Calculated properties

## Cs2Rb2Ag2PAs (space group Pm)
LDA results
remark: doubtful: it includes the strain energy of another functional's geometry
energy of mixing from Cs4Ag2PAs and Rb4Ag2PAs in the Amm2 structure: 1.617 meV/atom